Crystal	Space group	Case	Functional	Remark	Result
manganese cobalt iron oxide MnCoFe4O8	No. 216	-	DFT-PBE	-	density of states within about 0.4 eV of the Fermi level 0.716 states/eV per atom; spin polarisation near the Fermi level -86.66 %; largest spin moment on one atom 4.093 μB
tungsten rhenium molybdenum oxide W2ReMoO8	-	2D sheet	DFT-PBEsol	doubtful	density of states within about 0.4 eV of the Fermi level 0.281 states/eV per atom
tin platinum selenide SnPtSe4	No. 10	-	r²SCAN+rVV10	-	density of states within about 0.4 eV of the Fermi level 0.091 states/eV per atom
ThCr2Si2-type BaZn2P2	-	gallium replacing zinc (Ga_Zn), 25% Ga	WC	-	density of states within about 0.4 eV of the Fermi level 0.232 states/eV per atom